Al3InP2AsSb in Pmm2 was studied in DFT (PBE), where its Voigt–Reuss–Hill shear modulus equals 35.56 GPa, its VRH Young's modulus equals 89.86 GPa, its largest normal-mode wavenumber at the simulation cell's Brillouin-zone center equals 388.4 cm-1, its mixing enthalpy with respect to Pmm2 In4P2AsSb and Pmm2 Al4P2AsSb equals 7.574 meV/atom, its ν (Hill average) equals 0.264 and its Vickers hardness (empirical model) equals 5.369 GPa.